DFT results

Within r²SCAN, ScNi5Ge2 (space group Immm) is found to have an interband ε_2 at 0.5 eV of 76, an interband ε_2 at 0.75 eV of 54, an interband ε_2 at 1 eV of 46, an interband ε_2 at 1.25 eV of 42, an interband ε_2 at 1.5 eV of 33 and an interband ε_2 at 2 eV of 16.
Ca2NiCu (space group P2_1/m) was studied in r²SCAN, where its single-crystal elastic constant C44 equals 26.8 GPa, its single-crystal elastic constant C55 equals 23.0 GPa, its single-crystal elastic constant C66 equals 26.8 GPa, its single-crystal elastic constant C15 equals 8.4 GPa, its single-crystal elastic constant C25 equals -0.4 GPa and its single-crystal elastic constant C35 equals -5.7 GPa.
Within r²SCAN, La2CoGaC (space group P4/mmm) is found to have a V_zz(La) of -26.1 ×10²¹ V/m², a η of the EFG at La of 0.26, a magnitude of C_Q(La) of 130 MHz, a highest-frequency La NQR line of 27.6 MHz, a V_zz(Co) of -12.8 ×10²¹ V/m² and a η of the EFG at Co of 0.00.
C17H13NO3 (space group P-1) was studied in r²SCAN+rVV10, where its cell volume per atom equals 9.3 A^3/atom.